| formula | space group | case | method | remark | result |
|---|---|---|---|---|---|
| V6SnSb | Pm-3 | - | HSE06 | - | incompressibility 193 GPa |
| GaAlPAs | Pmm2 | +0.75% biaxial strain in the (100) plane | HSE06 | - | calculated band gap 1.8 eV |
| Rh3Ni2 | R-3m | - | PBEsol | - | magnetization M 0.2 μ_B/atom |
| Mn4Co3Pt | P4/mmm | on the lattice of Mn4Co3Ni | PBEsol | - | average DOS within approximately ±0.2 eV of the Fermi level 0.784 states/eV per atom; near-EF spin polarization 70.25 %; largest local magnetic moment (spin contribution) 3.182 Bohr magnetons; magnetocrystalline anisotropy per atom (positive favours an easy axis over an easy plane) 0.124 meV/atom; uniaxial magnetocrystalline anisotropy constant Ku (positive for easy axis) 1.766 MJ/m³; orbital moment m_orb of the most strongly magnetic element 0.016 Bohr magnetons |
| Cu2MnSiSSe3 | Cm | - | LC-ωPBE | - | power reflection coefficient at 589 nm 12.59 %; n(589 nm) 2.100; k (589 nm) 0.000; n(193 nm) 2.510; k (193 nm) 0.000 |
| SrAl2SnO6 | P4/mmm | - | SevenNet-l3i5 (machine-learned potential) | without LO-TO splitting | highest Γ-point phonon frequency 794 cm-1 |
| Ti2C | P-3m1 | - | r²SCAN | - | formation energy per atom -0.7 eV/atom |
| Sc3Pt2Ga | Immm | -1% biaxial strain in the (010) plane | r²SCAN | - | d_max from Ga to its first coordination shell 3.517 Å; strain perpendicular to the (010) plane 1.197 % |